Calculated properties

| Crystal | Symmetry | Theory | Density [g/cm³] | Mean distance to the nearest neighbour [Å] | Lattice constant a [Å] | Mean distance from Sc to its 12 nearest neighbours [Å] | Mean distance from Ti to its 12 nearest neighbours [Å] |
|---|---|---|---|---|---|---|---|
| ScTiRu<sub>6</sub>B | F-43m, #216 | r2SCAN | 9.480 | 2.244 | 7.924 | 2.803 | 2.803 |